{"compound": "borosilicate glass with four B to 15 Si (modelled as Si30B8O72)", "system": "reaction Si-O + H2 → Si-H + H-O of one molecule with one Si-O bond, at one 1.62 Å bond picked for a low transition state, with the attacked Si bonded to 4 O, and the leaving O to 1 B and 1 Si at an angle of 136° to the bond, at the transition state", "method": "r²SCAN+rVV10", "remark": "the glass is a bond-switching model", "imaginary frequency (rest of the glass fixed) [cm^-1]": 1038, "d(Si–O) between the attacked and leaving atoms [Å]": 1.85, "d(Si–H) between the attacked atom and the attacking atom from the molecule [Å]": 1.66, "H(attacking)–H(transferred) distance [Å]": 1.14, "distance between the leaving O and the transferred H [Å]": 1.13}
{"compound": "Ga2O3 in the amorphous phase", "system": "Ga atom (neighbours O at 1.82, 1.88 and 1.89 Å; H at 1.54 Å; nearest metal Ga at 2.89 Å; 1.54 Å from the defect) at interstitial H (charge -1; as H on metal; nearest metals Ga at 1.5 Å, Ga at 2.5 Å, Ga at 2.8 Å, Ga at 3.0 Å and Ga at 3.2 Å)", "method": "LAK on r²SCAN geometries", "remark": "such values missed their lab check; a learned potential made the glass; usually not the lowest form at this charge; includes a lasting rearrangement of the glass", "quadrupole interaction constant C_Q of the ⁷¹Ga nucleus [MHz]": -26.6, "quadrupole asymmetry parameter η": 0.35}
{"compound": "amorphous Al3O3N", "system": "reaction Al-O + H2 → Al-H + H-O of one molecule with one Al-O bond, mean over 3 typical bonds", "method": "r²SCAN+rVV10", "remark": "this method missed its lab check on reaction energies; a learned potential made the glass; the search is unsure in glasses with a metal; at some sites the attacked bond doesn't fully break", "overall reaction energy from the free gas molecule and guest-free glass to the product (negative if downhill) [eV]": 2.09}
{"compound": "otherwise H-saturated Ge(001)(2×1)", "system": "reaction C3H7* → H* + C3H6(g) (β-hydride elimination; the group's β H atom goes to the Ge atom that bore the alkyl) at the two atoms of one dimer (Ge-C3H7 and Ge-H), in-plane supercell area 2.56 nm²", "method": "r²SCAN+rVV10", "transition-state interatomic distance of the H–Ge bond made in the reaction [Å]": 1.68, "transition-state interatomic distance of the C–H bond broken in the reaction [Å]": 1.96, "TS bond length of the shorter of the two Ge–C bonds that are cleaved [Å]": 2.18, "TS bond length of the longer of the two Ge–C bonds that are cleaved [Å]": 2.49, "lower bound on the size of the imaginary frequency along the reaction coordinate at the TS [cm^-1]": 486}
{"compound": "Zr(NEtMe)4 adsorbed on bare wurtzite ZnO(10-10)", "system": "molecular adsorption, coverage 0.54 nm⁻²", "method": "rev-vdW-DF2//r²SCAN+rVV10", "remark": "not checked against measurements", "energy of adsorption, negative when adsorption is favorable [eV]": -3.31}
{"compound": "SiBr2I2 on a tetragonal MoSi2(110) surface terminated by both Mo and Si atoms", "method": "detailed balance with unit sticking on optB88-vdW//rev-vdW-DF2", "remark": "the same calculation in rev-vdW-DF2 missed its lab check on binding energies", "desorption rate constant at 200 °C, log10(k/s⁻¹)": -13.8, "desorption rate constant at 300 °C, log10(k/s⁻¹)": -8.4, "desorption rate constant at 400 °C, log10(k/s⁻¹)": -4.7}
{"compound": "alpha-Al2O3", "space_group": "#167", "system": "nitrogen incorporated on the oxygen sublattice next to zinc incorporated on the aluminum sublattice (N_O–Zn_Al), charge -1, spin 1/2, about C1 symmetry, nucleus: N with 3 Al at 1.86 to 1.94 Å and 1 Zn at 2.20 Å, part of the defect and with the most spin", "method": "HSE06", "¹⁴N A-tensor eigenvalue of smallest magnitude [MHz]": -17.7, "intermediate-magnitude principal value of the ¹⁴N hyperfine tensor [MHz]": -17.9, "largest-magnitude principal value of the ¹⁴N hyperfine tensor [MHz]": 94.4, "core-polarization contribution to the ¹⁴N isotropic hyperfine coupling constant [MHz]": -36.6}
{"compound": "amorphous oxide with a metal composition of In:Ga:Zn = 2:3:1", "system": "O atom (bonded to 1 In, 2 Ga and 1 Zn; 3.44 Å from the defect) at interstitial H (charge -1; as H on metal; nearest metals Zn at 1.6 Å, Ga at 1.7 Å, Ga at 3.2 Å, Ga at 3.5 Å and Zn at 3.6 Å)", "method": "LAK on r²SCAN geometries", "remark": "such values missed their lab check; a learned potential made the glass; usually not the lowest form at this charge", "nuclear quadrupole coupling constant C_Q of ¹⁷O [MHz]": 4.78}
{"compound": "adsorbate-free W (110) facet", "system": "surface W atom (bonded to 10 W, and to 2 C of the adsorbate; level with the adsorbate-free surface's top heavy atom) beside the adsorbed product of the step W(CO)5* → W(CO)4* + CO* (earlier: W(CO)6 dissociates at its bond to CO), θ = 0.88 nm⁻²", "method": "r²SCAN on r²SCAN+rVV10 geometries", "remark": "the product may have lower forms", "ground-state q_Bader(W) [e]": 0.38, "final-state Bader charge of W, including the core-hole charge [e]": -0.21}
{"compound": "thermal ALD of CoSi2 on Co/Si-terminated CoSi2(110) using CoCl2 and then Si3H8", "system": "doses: 10 Pa for 2 s then 100 Pa for 10 s, with 5 s purges", "method": "a mean-field microkinetic model on r²SCAN+rVV10//rev-vdW-DF2 (worse than guessing on published processes)", "remark": "this model missed its lab check; growth may be false or begin too cold, as the functionals may put it too far downhill; growth from the precursor alone may be false; some by-products' volatility is assumed; no growth of CoSi2", "net Co deposition per ALD cycle at 100 °C [atoms/nm²]": 0.014, "net Si deposition per ALD cycle at 100 °C [atoms/nm²]": 0.014}
{"compound": "H atom transfer from adsorbed CH2NH2 to the Si-terminated Mo5Si3(110) surface, leaving CH2NH*", "method": "rev-vdW-DF2", "remark": "this method missed its lab check", "activation energy (Ea) relative to the adsorbed reactant state [eV]": 1.00}
{"compound": "indium zinc oxide (amorphous, 5 In per 1 Zn)", "system": "Zn atom (bonded to 5 O; 3.18 Å from the defect) at an O vacancy (charge +2; the missing O was bonded to 2 In and 1 Zn; nearest metals Zn at 2.3 Å, In at 2.5 Å, In at 2.9 Å, Zn at 3.2 Å and In at 3.2 Å)", "method": "r2SCAN", "remark": "such values missed their lab check; a learned potential made the glass; the sign means little, as η is near 1", "⁶⁷Zn NQCC (C_Q) [MHz]": 11.4, "quadrupole asymmetry parameter η": 0.96}